{"formula": "barium phosphide (BaP)", "sg": "C2/m", "xc": "r²SCAN+SOC", "energy separation of the spin-split valence bands [meV]": 0.00, "α (VB spin splitting) [eV Å]": 0.00, "CB spin splitting [meV]": 0.00, "k-linear conduction-band spin-splitting coefficient [eV Å]": 0.00}